Compound  System  Functional  Local moment of the impurity atom [μB]  Defect-induced change in total magnetic moment [μB]
hcp Co  iron on a lattice site  RPBE  2.6  0.9